Simulation summary

IrB2 [Pmmn]; HSE12s; density of states within about 0.2 eV of the Fermi level: 0.232 states/eV per atom